Compound & Symmetry & Method & Result \\
\hline
tetragonal NbMnNi6 & No. 123 & r2SCAN meta-GGA & enthalpy of formation -0.23 eV per atom \\
orthorhombic AgCuGe2Te4 & No. 42 & r²SCAN+rVV10 & Ag-4d N(EF) per eV per Ag atom 0.058; Cu-3d N(EF) per eV per Cu atom 0.15; Ge-4s N(EF) per eV per Ge atom 0.092; Ge-4p N(EF) per eV per Ge atom 0.14; Te-5s N(EF) per eV per Te atom 0.016; Te-5p N(EF) per eV per Te atom 0.26 \\
Hg2AsF6 & C2/m & r²SCAN+rVV10 & density of states at the Fermi level with spin-orbit coupling 0.05 per eV per atom \\
monoclinic NaTlCd2Cl6 & No. 15 & r²SCAN+rVV10 & mean Bader charge on sodium atoms 0.89 e; mean Bader charge on thallium atoms 0.76 e; mean Bader charge on cadmium atoms 1.20 e; mean Bader charge on chlorine atoms -0.68 e \\
triclinic C5H15NO7P2 & No. 2 & r²SCAN+rVV10 & elastic stiffness C45 -1.4 GPa; elastic stiffness C46 -0.8 GPa; elastic stiffness C56 0.5 GPa \\
C12H14I2N2 & P21/c & r²SCAN with spin–orbit coupling & spin splitting of the valence band 0.00 meV; k-linear spin-splitting coefficient of the valence band 0.00 eV Å; conduction band spin-splitting energy 0.00 meV; conduction band spin splitting parameter αc 0.00 eV Å \\
tetragonal MoNi15Zn4 & No. 123 & r2SCAN meta-GGA & shortest Ni–Zn bond length 2.48 Å; nearest-neighbour spacing d(Ni–Ni) 2.49 Å; shortest Mo–Ni bond length 2.51 Å \\
Ca2LaRhPt2Pb3 & Amm2 & r2SCAN meta-GGA & shortest Rh–Pb bond length 2.82 Å; shortest Pt–Pb bond length 2.94 Å; shortest La–Pt bond length 3.03 Å; shortest Ca–Pt bond length 3.12 Å \\